First-principles data

TASK run on Cd2Mg6S5Te3 in P3m1, +1% (0001) biaxial strain, out-of-plane dimension fixed finished: directionally averaged hole effective mass (harmonic mean) = 0.425 m_e
r²SCAN+D3(BJ) run on C18H4Cl4As4S4 in P-1, -3% uniaxial strain along [001] finished: m_e* = 2.17 m_e
HSE run on Ta4Pt5Pd in P4/mmm, fixed V4Pt5Pd cell finished: D(E) averaged from about 0.2 eV below to about 0.2 eV above E_F = 0.383 states/eV per atom
r²SCAN run on Sr2LiAuIn4 in Amm2 finished: mean atomic volume = 26.0 Å³ per atom